Computed values

formula & symmetry & system & functional & remark & density of states N(E) averaged over approximately EF ± 0.2 eV [states/eV per atom] \\
\hline
copper gold telluride CuAu2Te4 & C2/m & (001) surface, d_slab = 12.1 Å & DFT (r2SCAN) & - & 0.484 \\
intermetallic Y4ScAu5 & P4/mmm & (110) surface, d_slab = 9.9 Å & vdW-DF3-opt2 & doubtful & 0.946 \\